Calculated properties

According to DFT-r2SCAN, polar orthorhombic (Pca21) HfO2 with Sm on 12.5% of the cation sites and compensating vacancies on 3.12% of the O sites (stress-free, one quasi-random Hf28Sm4O62 cell) (remark: not checked against measurements) has a bulk modulus K (VRH) of 199 GPa and a G_VRH of 90 GPa.